We ran HSE06 hybrid DFT on NiZrO₃ (R3̄, #148) ((101̄0) in-plane biaxial strain of +1.5%) and found that its largest local magnetic moment (spin contribution) is 1.760 Bohr magnetons, its ΔE vs. the undeformed cell is 3.963 meV atom⁻¹ and its mean in-plane stress (negative in compression) is 3.692 GPa.

When K2HgTe (Fm-3m) is calculated with PET-OMat-S (machine-learned potential), the V/N is 37 Å³/atom.

When full-Heusler NbFe2Al (Fm-3m) (-2% biaxial strain in the (110) plane) is calculated with LC-ωPBE, the V/N is 12 Å³/atom.

When LaSc₂S₃ (P3̄m1, #164) is calculated with DFT-LDA, the enthalpy of formation is -2.2 eV atom⁻¹.

We ran WC on BAl4As4Sb (I-4m2) (+4.5% shear strain between [100] and [001]) and found that its theoretical electronic band gap is 0.3 eV.

We ran DFT (PBEsol) on In5PAs4 (I-4m2) (+1.2% biaxial strain in the (001) plane) and found that its V/N is 28 Å³/atom.

We ran r²SCAN+SOC on Ti4ZrV3C4 (R3m) and found that its density of states N(E) averaged over approximately EF ± 0.4 eV is 0.740 states/eV per atom.

We ran rSCAN on IrC (P6₃/mmc, #194) and found that its density of states N(E) averaged over approximately EF ± 0.2 eV is 0.760 states/eV per atom and its ⟨vF⟩ is 3.654 10⁵ m/s.

When KRb₃Pd₂H₄ (Amm2, #38) is calculated with HSE06 hybrid DFT, the distance from Pd to its farthest first-shell neighbor is 1.710 angstrom.

We ran r²SCAN+rVV10 on Rh₂CuAl (P4/mmm, #123) (at the lattice parameters of Ni₂CuAl) and found that its density of states N(E) averaged over approximately EF ± 0.2 eV is 0.923 states/eV per atom, its ⟨vF⟩ is 3.611 10⁵ m/s, its orientationally averaged unscreened plasma frequency is 6.237 eV, its in-plane Drude plasma frequency is 6.217 eV, its Drude ħω_p (c-axis component) is 6.278 eV and its ρ0λ averaged over transport directions is 5.966 10⁻¹⁶ Ω m².

When TaWRu₄Pt₂ (I4/mmm, #139) is calculated with r2SCAN meta-GGA, the V/N is 15 Å³/atom.

When CsRbH₂Te₂ (Pm, #6) is calculated with WC (remark: doubtful: it includes the strain energy of another functional's geometry), the enthalpy of formation is -0.5 eV atom⁻¹.

When LaZnGa (Imm2) is calculated with HSE03+SOC, the theoretical electronic band gap is 0.0 eV.

We ran PET-MAD-S 1.6 (machine-learned potential) on Al5AsSb4 (Imm2) (at 2 GPa) and found that its κl,avg (300 K) is 26.86 W/(m·K) and its average lattice thermal conductivity of the isotopically pure crystal at 300 K is 27.25 W/(m·K).

We ran DFT (PBEsol) on Mo₂InC (R3m, #160) and found that its elastic stiffness c13 is 130.7 GPa, its elastic stiffness c33 is 332.4 GPa, its elastic stiffness c44 is 98.05 GPa, its orientationally averaged unscreened plasma frequency is 4.881 eV, its in-plane Drude plasma frequency is 5.505 eV and its Drude ħω_p (c-axis component) is 3.295 eV.

We ran PET-OMAD-S (machine-learned potential) on HfAgGa₂ (P4/mmm, #123) and found that its V/N is 17 Å³/atom.